Calculated properties

LaCuW₂O₈ [No. 2] (ion: Cu, by: vacancy, directions: 1) was studied in r²SCAN (on a learned potential's structures, which DFT didn't relax again where its forces were small, with any size correction from that potential's own relaxations), where its diffusion barrier of copper vacancies along the easiest route equals 1.20 eV.